Calculated properties

When VTcO4 in I4_1md is calculated with r²SCAN+U, the spin polarisation of a current along its best direction is 0.0 %, the largest altermagnetic splitting is 0.00 eV, the mean altermagnetic splitting is 0.000 eV and the lead of the best altermagnetic order over the best other is -19.5 meV per magnetic atom.
When Ba3Gd2Sc2O9 in R32 is calculated with DFT (PBE), the volume is 16.1 Å³/atom.
When MnNiGe in P-62m is calculated with DFT (PBE), the largest atomic moment is 3.14 μB, the magnetisation is 0.94 T, the size of the spin polarisation at Fermi level is 52 % and the lead of parallel spins over the best other order is 51 meV per magnetic atom.
We ran DFT (r2SCAN) on LuWN3 in Pna2_1 and found that its volume is 11.7 Å³/atom.